Simulation summary

Crystal, Symmetry, Case, Functional, Remark, Result
PtAlPb, #216, -, OFR2, -, density of states within about 0.2 eV of the Fermi energy 0.323 states/eV per atom; average Fermi velocity 9.853 10⁵ m/s
ordered Sn0.5Ge0.4Si0.1, #44, [001]–[100] shear strain: +0.75%, DFT (LDA), -, density of states within about 0.2 eV of the Fermi energy 0.073 states/eV per atom; strain energy 0.183 meV atom⁻¹; τ 0.281 GPa
SnCd3SSe3, #160, at the lattice parameters of SnGe3SSe3, DFT (LDA), -, density of states within about 0.2 eV of the Fermi energy 0.138 states/eV per atom
WVPd4, #123, -, HISS, -, density of states within about 0.2 eV of the Fermi energy 0.632 states/eV per atom
WHfS3Se, P3m1, -, MGGAC, -, density of states within about 0.2 eV of the Fermi energy 0.238 states/eV per atom
Hf3ZrN, #221, -, SCAN, -, density of states within about 0.2 eV of the Fermi energy 0.786 states/eV per atom
Zr3C, Immm, on the lattice of Ti3C, DFT-HSE06, -, density of states within about 0.2 eV of the Fermi energy 0.680 states/eV per atom; average Fermi velocity 4.079 10⁵ m/s
TaW3Mo4, Pmmm, on the lattice of TaV3Mo4, HISS, doubtful, density of states within about 0.2 eV of the Fermi energy 0.389 states/eV per atom
Ca2CoO3, #164, at the lattice parameters of Ca2MnO3, r²SCAN+rVV10, "doubtful: the run may have ended in a false, metastable or unconverged electronic or spin state", density of states within about 0.2 eV of the Fermi energy 0.864 states/eV per atom; spin polarization near the Fermi level -100 %
RuCu8, #139, -, DFT-r2SCAN, -, density of states within about 0.2 eV of the Fermi energy 0.639 states/eV per atom
Y2PdGe, #38, -, DFT (LDA), -, density of states within about 0.2 eV of the Fermi energy 0.502 states/eV per atom; average Fermi velocity 3.284 10⁵ m/s
ordered W0.625Mo0.375, #229, -, DFT-PBEsol, doubtful, density of states within about 0.2 eV of the Fermi energy 0.497 states/eV per atom
TiReSi, P-62m, -, DFT (LDA), -, density of states within about 0.2 eV of the Fermi energy 0.259 states/eV per atom
Mg4NiGa, #97, -, AM05, -, density of states within about 0.2 eV of the Fermi energy 0.384 states/eV per atom
MoNiCuAl, #216, -, DFT-r2SCAN, -, density of states within about 0.2 eV of the Fermi energy 0.647 states/eV per atom; average Fermi velocity 2.398 10⁵ m/s; spin polarization near the Fermi level 51.33 %; largest atomic spin magnetic moment 1.123 Bohr magnetons
NiSi, Immm, -, DFT (LDA), -, density of states within about 0.2 eV of the Fermi energy 0.495 states/eV per atom; average Fermi velocity 4.362 10⁵ m/s
Mn2OsSi, #47, at the lattice parameters of Mn2FeSi, DFT-PBEsol, -, density of states within about 0.2 eV of the Fermi energy 0.792 states/eV per atom; average Fermi velocity 2.301 10⁵ m/s; spin polarization near the Fermi level 55.91 %; largest atomic spin magnetic moment 2.213 Bohr magnetons
SrPdAuSi2, #119, uniaxial strain ∥ [110]: -2.4%, vdW-DF2, -, "density of states within about 0.2 eV of the Fermi energy 0.468 states/eV per atom; strain energy 1.931 meV atom⁻¹; σ (uniaxial, tension positive) -1.277 GPa"
hcp Pd, P63/mmc, -, SG4, -, density of states within about 0.2 eV of the Fermi energy 2.366 states/eV per atom; average Fermi velocity 2.516 10⁵ m/s
ZrCu2Cd, #225, -, DFT-r2SCAN, -, density of states within about 0.2 eV of the Fermi energy 0.346 states/eV per atom; average Fermi velocity 5.771 10⁵ m/s
SrZrSb, #139, -, DFT (LDA), -, density of states within about 0.2 eV of the Fermi energy 0.984 states/eV per atom
LaZr2Ga2, #139, -, DFT-HSE06, -, density of states within about 0.2 eV of the Fermi energy 0.960 states/eV per atom
C15 NbCr2, -, uniaxial strain ∥ [110]: +2.4%, WC, -, density of states within about 0.2 eV of the Fermi energy 1.157 states/eV per atom
Hf4RhIn, #123, -, DFT-HSE06, -, density of states within about 0.2 eV of the Fermi energy 0.423 states/eV per atom